Simulation summary

[TASK] Zn interstitial near the amorphous HfO2/amorphous In3GaZn2O8 interface, 2.7 Å into the amorphous In3GaZn2O8 from interface 2, bonded to 4 O at charge +2 (remark: one site in one model; shallow levels aren't counted): equilibrium charge state over the entire bandgap of amorphous In3GaZn2O8 = 2 e